Simulation summary

Calculations on the (100) face of Ba$_{2}$CrO$_{3}$F (P4/nmm, no. 129) (7.9 Å thick layer) with HSE06 hybrid DFT yield a magnetic moment per atom of 0.43 Bohr magnetons per atom.

Calculations on the (110) face of Fr$_{2}$NaAsBr$_{6}$ (Fm$\bar{3}$m, no. 225) (15.6 Å thick layer) with r2SCAN meta-GGA yield an electron affinity of 3.49 eV.